Calculated properties

Formula & Symmetry & System & Method & Remark & Result & experiment \\
\hline
manganese arsenide & Fm-3m & - & DFT-PBEsol & - & net magnetic moment 1.74 μB per atom & MnAs (phase not stated): saturation moment per atom 1.7 μB (saturation moment at 0 K) \\
VWS2Se2 & P-6m2 & - & DFT-PBE & - & net magnetic moment 0.11 μB per atom & - \\
MgMnSe2 & P-4m2 & - & DFT (LDA) & - & mean electron effective mass 1.89 electron masses & - \\
wurtzite boron nitride & - & - & DFT-PBE & - & lattice constant a 2.552 Å; lattice constant c 4.220 Å; density 3.462 g/cm³; mean distance to the nearest neighbour 1.566 Å; shortest distance from N to its first shell of neighbours 1.566 Å; longest distance from N to its first shell of neighbours 1.581 Å & a = 2.54 Å (wurtzite, powder, X-ray diffraction), density 3.49 g/cm³ (wurtzite, 296 K) \\
Co-Ag-Au compound Co5Ag6Au & P3m1 & - & EAM (force field) & without LO-TO splitting & highest zone-center phonon frequency 276 cm⁻¹ & - \\
Cd5PbS6 & Cm & on the lattice of Cd5HgS6 & DFT-r2SCAN & - & mean electron effective mass 0.31 electron masses & - \\
Hf5S6Se2Te2 & Cm & +1% uniaxial strain along [100] & PBE+D3(BJ) & - & lattice constant a 22.10 Å; lattice constant b 3.666 Å; lattice constant c 9.160 Å; density 6.898 g/cm³; mean distance to the nearest neighbour 2.585 Å; shortest distance from Hf to its first shell of neighbours 2.507 Å & - \\
SnSi2O6 & C2 & +2.4% biaxial strain in (100), no Poisson relaxation & DFT-PBEsol & - & theoretical smallest direct gap 3.456 eV & - \\